r2SCAN+rVV10 gives the band of the O-H stretch of hydrogen-bonded OH bonded to Si (one mode per cell) at the reacting site before the step O-HfCl3* + HCOOH → O-HfCl2(O2CH)* + HCl (earlier: HfCl4 binds at O-H and loses Cl as HCl) on Q³ α-cristobalite SiO2(101) surface (4.9 SiOH nm⁻²) (computational cell 1.6 nm² in area) (remark: not checked against measurements) an integrated IR absorption intensity per cell, polarised along the surface normal of 110 km/mol.
DFT-PBEsol gives the band of the Mo-O stretch of O bonded to Mo and Si (one mode per cell) at the reacting site after the step MoO2Cl2 → MoO2Cl* + Cl* on clean silicon (100) surface with p(2×2) dimer buckling (computational cell 1.2 nm² in area) (remark: not checked against measurements; the product may have lower forms) an integrated IR absorption intensity per cell, polarised along the surface normal of 0.4 km/mol.